| crystal | system | method | remark | ΔH_298K for the reaction [eV] |
|---|---|---|---|---|
| reaction MoO2(acac)2(g) → Mo(s) + 2 C2H2(g) + 6 CO(g) + 5 H2(g) | acac: acetylacetonate | ωB97M-V with measured sublimation enthalpies | this method missed its lab check | 10.43 |